Computed values

Task: estimate the r²SCAN result for a (100)-oriented monoclinic Al3Cu7 surface (C2/m, #12) (12.8 Å slab).
Answer: mean distance to the nearest neighbour 2.500 Å, distance between the film's outermost nuclei 11.31 Å and shortest distance between two atoms 2.436 Å

Task: estimate the SevenNet-0 (machine-learned potential) result for a neutral O interstitial in hexagonal Mg14SbSi (P-6m2, #187) (32-atom host supercell, chemical potentials taken from the elemental phases).
Answer: defect formation energy -4.42 eV

Q: What does r²SCAN+rVV10 give for a neutral Cl vacancy (8-fold site) in alpha-Cl3NY2 (24 atoms per supercell) (remark: doubtful)?
A: The net spin moment of the cell is 0.111 μB and the largest spin moment on one atom is 0.005 μB.

Q: What does r²SCAN give for a (010)-oriented triclinic AuGaTe3 surface (P-1, #2) (12.8 Å slab)?
A: The electron affinity is 4.57 eV.

Q: What does PBEsol give for In3Ga2Te5 (C2/m)?
A: The volume is 27.3 Å³/atom.

Task: estimate the PBEsol result for orthorhombic BiLi2NaO4 (Fmmm, #69) (remark: doubtful: it relaxed to a cell whose proportions differ from the given one's by over 8%).
Answer: median energy of the optical transitions 4.910 eV and energy of mixing from Li3BiO4 and Na3BiO4 in the I4/mmm structure 20.02 meV/atom

Task: estimate the PBEsol result for a (11-20)-oriented rhombohedral CrLiSe2 surface (R-3m, #166) (7.3 Å slab).
Answer: largest spin moment on one atom 2.937 μB

Q: What does PBEsol give for a Sn atom occupying a Te lattice site in zinc-blende CdTe (on 1 of 16 sublattice sites) (remark: doubtful)?
A: The net spin moment of the cell is 0.236 μB and the largest spin moment on one atom is 0.029 μB.